First-principles data

## CsHSO4 (space group P21/m)
r²SCAN results
effective electron mass at 12° to the c direction: 0.48 m₀
electron effective mass along the b axis: 0.50 m₀
CB effective mass me* at 12° from the a* direction: 0.51 m₀